Simulation summary

A dilute O solute in Hf4Zr3N8 in C2/m was studied in r2SCAN, where its enthalpy of solution of O substituting for N equals -3.33 eV, its E$_{sol}$(O_N) at the solubility limit equals 1.08 eV and its O_N defect relaxation volume ΔV$_{rel}$ equals 0.3 Å³.
Within r2SCAN, O in dilute solid solution in hafnium indium nitride (Hf$_2$InN) in P6$_3$/mmc, No. 194 is found to have an enthalpy of solution of O substituting for N of -4.37 eV, an E$_{sol}$(O_N) at the solubility limit of 1.21 eV and an O_N defect relaxation volume ΔV$_{rel}$ of -0.3 Å³.
Within r2SCAN, a dilute O solute in InHf3N2 in P63/mmc is found to have an enthalpy of solution of O substituting for N of -4.61 eV, an E$_{sol}$(O_N) at the solubility limit of 0.90 eV and an O_N defect relaxation volume ΔV$_{rel}$ of 0.5 Å³.